Simulation summary

NaKMg2BiSb in Aem2 by PET-MAD-S 1.6 (machine-learned potential) (remark: without LO-TO splitting) → top zone-centre optical mode 283 cm^-1
HfTa3O6 in R-3, No. 148 by PET-OMat-S (machine-learned potential) (remark: without LO-TO splitting) → top zone-centre optical mode 773 cm^-1
Ta6CuP2 in P-62m by PET-MAD-S 1.6 (machine-learned potential) (remark: without LO-TO splitting) → top zone-centre optical mode 347 cm^-1
Pb5SSe3Te in R3m, No. 160 by PET-OMat-S (machine-learned potential) (remark: without LO-TO splitting) → top zone-centre optical mode 193 cm^-1
CdSb2O6 in P-31m, No. 162 by GGA-PBEsol (remark: without LO-TO splitting) → top zone-centre optical mode 645 cm^-1
MnAu3Al in P2_1/m, No. 11 by SevenNet-0 (machine-learned potential) (remark: without LO-TO splitting) → top zone-centre optical mode 202 cm^-1
Cr2W5 in C2/m, No. 12 by MACE-MPA-0 (machine-learned potential) (remark: without LO-TO splitting) → top zone-centre optical mode 283 cm^-1
CoPdAs in F-43m by DFT-LDA (remark: without LO-TO splitting) → top zone-centre optical mode 251 cm^-1